DFT results

According to r2SCAN+rVV10, TlCuTiS3 (space group Cmc21) has a theoretical band gap of 0.60 eV.